Simulation summary

Task: estimate the r2SCAN+U result for KBaGdMo3O12 in Cc, no. 9.
Answer: V/N 15.2 Å3/atom

Task: estimate the PBE0 result for Na4SnO4 in P-1, no. 2.
Answer: theoretical direct gap Eg^dir 4.52 eV, mass density 3.39 g/cm3 and energy relative to competing phases 4 meV per atom

Task: estimate the DFT (r2SCAN) result for CsAsTeO6 in P312, no. 149.
Answer: net magnetization 0.00 Bohr magnetons per atom

Q: What does DFT (r2SCAN) give for Ba2Zn6Ge3 in P-62m, no. 189?
A: The net magnetization is 0.00 Bohr magnetons per atom.

Q: What does DFT (r2SCAN) give for chalcopyrite AgGaS2?
A: The m*e along the lightest axis is 0.18 m₀, the effective electron mass mn* in the direction of largest mass is 0.20 m₀, the vertical energy gap from the conduction band edge to the next band up is 1.56 eV, the minimum CB to CB+1 separation ΔE_min around the CBM is 1.50 eV, the energy separation between the CBM and the opposite-spin conduction band edge is 0.00 eV and the hole effective mass in the lightest direction is 0.71 m₀.

Task: estimate the DFT (r2SCAN) result for fluorite-type PtGa2 in Fm-3m, no. 225 (remark: without scattering by electrons; metallic, and in good metals electrons carry most of the heat; the lattice part leaves out scattering by electrons, so may be too high).
Answer: electronic thermal conductivity LσT at 300 K (Wiedemann–Franz) 67.00 W/(m K), r2SCAN-BTE κl ∥ a at 300 K 4.60 W/(m K), b-axis κl at T = 300 K obtained by solving the BTE with the r²SCAN functional 4.60 W/(m K), lattice contribution to the c-axis thermal conductivity at 300 K from Boltzmann transport theory at the r2SCAN level 4.60 W/(m K), direction-averaged phonon thermal conductivity of the isotopically pure crystal at 300 K from the Boltzmann transport equation with r2SCAN 4.63 W/(m K) and max. principal κL (300 K, BTE, r2SCAN) 4.60 W/(m K)

Q: What does r2SCAN, from the optical spectrum give for CaAu3Si in P4/nmm, no. 129?
A: The intraband plasma frequency is 5.53 eV.

Task: estimate the PBE0 result for Ba2Hf7O16 in R-3, no. 148.
Answer: net magnetization 0.00 Bohr magnetons per atom

Q: What does DFT (r2SCAN) give for Cu6CdFe2Sn3S12(105) surface in I-4, no. 82 (remark: may be polar)?
A: The surface energy is 0.50 J/m2.

Q: What does DFT (r2SCAN) give for Zr2Cu7 in C2/m, no. 12?
A: The intermediate principal plasma energy normalized to the largest is 0.84, the flat-surface solar absorptance is 37 %, the daylight transmittance at a film thickness of 10 nm is 26 %, the −ε′/ε″ (633 nm) is 0.40, the R(633 nm) is 60 % and the reflectance contrast between polarisations at 633 nm is 14 points.

Task: estimate the DFT (r2SCAN) result for Mg3IrO6 in R-3, no. 148.
Answer: mean linear thermal expansion coefficient at 300 K within the full quasi-harmonic approximation (r2SCAN) 9.6 10⁻⁶/K and fraction of the positive contribution to thermal expansion canceled by modes with negative Grüneisen parameters at 300 K (r2SCAN) 0.00 %

Q: What does r2SCAN, of the electrons alone, at long wavelengths give for SiTeS in P21/c, no. 14?
A: The optical anisotropy Δn is 0.388 and the refr. index is 2.390.

Task: estimate the DFT (r2SCAN) result for Ca3Cu4Si4(011) surface in Immm, no. 71.
Answer: electron work function 2.70 eV

Q: What does DFT (r2SCAN) give for CuGa2AsSe2 in I-4m2, no. 119?
A: The mass density is 5.45 g/cm3, the energy relative to competing phases is 12 meV per atom and the cohesive energy is 3.44 eV/atom.

Q: What does r2SCAN+rVV10 give for Ho6ZnSe4 in Cmcm (remark: 4f moments left out)?
A: The net magnetization is 0.00 Bohr magnetons per atom.

Task: estimate the DFT (r2SCAN) result for Hf2(CN2)N2(01-11) surface in P-3m1, no. 164.
Answer: surface energy 1.04 J/m2